We ran r²SCAN on the point defect Cd_{Li} in LaLiC2N4 [#11] (1 in every 4 substituted) and found that its substitution energy is 4.3 eV.
We ran PET-OMat-S (machine-learned potential) on Bi substituting for Ge (4-fold site) in Sr2MgRh4Ge3 [C222] (1 in 9) and found that its substitution energy is 0.5 eV.
We ran PET-OMAD-S (machine-learned potential) on Si substituting for As (site 1 of 2) in Al3PAsSb [P3m1] (1 in 8) and found that its substitution energy is 1.6 eV.
When the point defect La_{Sr} in AuMg2Sr [#63] (1 in every 8 substituted) is calculated with HSE06, the substitution energy is -0.3 eV.
When Ni substituting for Au (site 1 of 3) in PtAu3 [Pmm2] (1 in 24) is calculated with PBEsol, the substitution energy is 0.3 eV.
We ran r²SCAN on the point defect Ga_{As} (4-fold site) in Rh4MgSr2As3 [#21] (1 in every 9 substituted) and found that its substitution energy is 0.5 eV.
When the point defect Ag_{Zn} (next to 1 Al, 8 Au and 5 Zn) in AlZn4Au5 [#123] (1 in every 16 substituted) is calculated with PET-OMat-S (machine-learned potential), the substitution energy is 0.1 eV.
We ran r2SCAN+D3(BJ)-ATM on the point defect Cl_{N} in Y2NO [#166] (1 in every 7 substituted) and found that its substitution energy is 2.9 eV.
We ran MS1 on Sb substituting for Y in AlB2-type YB2 [P6/mmm] (1 in 18) (remark: doubtful: it includes the strain energy of another functional's geometry) and found that its substitution energy is 2.7 eV.
We ran LDA on Sc substituting for Ti in Heusler TiPd2Al [Fm-3m] (1 in 8) (remark: doubtful: it includes the strain energy of another functional's geometry) and found that its substitution energy is -0.9 eV.
We ran PBEsol on the point defect As_{Ru} in Ru2Ca2O7 [#141] (1 in every 8 substituted) and found that its substitution energy is -0.7 eV.
We ran PBEsol on Sn substituting for Al in CoGa4Al [I4/mcm] (1 in 4) and found that its substitution energy is 0.8 eV.
We ran LDA on the point defect Zr_{Pd} (site 3 of 3) in vysotskite (PdS) [#84] (1 in every 16 substituted) (remark: doubtful: it includes the strain energy of another functional's geometry) and found that its substitution energy is -2.2 eV.
When the point defect Sc_{Ti} in TiHf2SiO8 [#119] (1 in every 4 substituted) is calculated with MS1 (remark: doubtful: it includes the strain energy of another functional's geometry), the substitution energy is 2.9 eV.
When the point defect In_{Zn} in Zn6Ru [#225] (1 in every 24 substituted) is calculated with PBEsol, the substitution energy is 0.7 eV.
We ran MACE-MPA-0+D3(BJ) (machine-learned potential) on the point defect Fe_{Si} (site 2 of 3) in HP2-SiS2 [#14] (1 in every 12 substituted) and found that its substitution energy is 1.9 eV.
We ran PET-OMat-S (machine-learned potential) on the point defect Sb_{Bi} in BiZnTi6 [#187] (1 in every 6 substituted) and found that its substitution energy is -1.3 eV.
When Pb substituting for Si in Fe2Si [P-3m1] (1 in 12) is calculated with HSE06 (remark: doubtful: it includes the strain energy of another functional's geometry), the substitution energy is 0.9 eV.
We ran HSE06 on the point defect As_{Se} (site 2 of 3) in Cd8SSe3Te4 [#156] (1 in every 9 substituted) (remark: doubtful: it includes the strain energy of another functional's geometry) and found that its substitution energy is 2.3 eV.
We ran r²SCAN on Lu substituting for V in VPt3 [Pm-3m] (1 in 8) and found that its substitution energy is -2.1 eV.
When the point defect Sc_{Ca} (9-fold site) in MgCa2AsSb [#36] (1 in every 12 substituted) is calculated with PBEsol, the substitution energy is 0.9 eV.
When the point defect Pd_{Sc} in rock-salt ScSe [#225] (1 in every 16 substituted) is calculated with LDA (remark: doubtful: it includes the strain energy of another functional's geometry), the substitution energy is 1.8 eV.
When the point defect S_{As} (site 2 of 2) in In4As3Sb [#25] (1 in every 12 substituted) is calculated with r²SCAN (remark: doubtful), the substitution energy is -0.3 eV.
We ran PBEsol on the point defect Cd_{Fe} in Sn2FeLiO6 [#15] (1 in every 4 substituted) (remark: not the ground state; doubtful: the cell isn't fully relaxed) and found that its substitution energy is 0.9 eV.